First-principles data

## (112̄0)-oriented rhombohedral PdNi surface (space group R3̄m, No. 166), 6.7 Å thin film
PET-OMat-S (machine-learned potential) results
surface energy: 1.73 J/m2